triclinic ordered Cd<sub>0.25</sub>Zn<sub>0.75</sub>InGeN<sub>3</sub> [No. 1] | r²SCAN | cohesive energy: 3.85 eV atom⁻¹
Cr4C3N [Pmm2] | r²SCAN | cohesive energy: 5.30 eV atom⁻¹ | DOS at E<sub>F</sub>: 0.296 per eV per atom
monoclinic ordered BeGe<sub>0.5</sub>Si<sub>0.5</sub>As<sub>2</sub> [No. 4] | r2SCAN+rVV10 | cohesive energy: 3.88 eV atom⁻¹
hexagonal Nb<sub>2</sub>Se<sub>3</sub> [No. 194] | r2SCAN+rVV10 | cohesive energy: 5.24 eV atom⁻¹ | DOS at E<sub>F</sub>: 0.273 per eV per atom
Ti7MoN8 [P-43m] | r²SCAN | cohesive energy: 6.54 eV atom⁻¹ | DOS at E<sub>F</sub>: 0.337 per eV per atom
tetragonal La<sub>3</sub>N<sub>8</sub>Th<sub>2</sub>Ti<sub>2</sub> [No. 107] | r²SCAN | cohesive energy: 6.51 eV atom⁻¹ | DOS at E<sub>F</sub>: 0.11 per eV per atom
trigonal C<sub>3</sub>In<sub>2</sub>Zr<sub>4</sub> [No. 164] | r2SCAN+rVV10 | cohesive energy: 6.60 eV atom⁻¹ | DOS at E<sub>F</sub>: 0.454 per eV per atom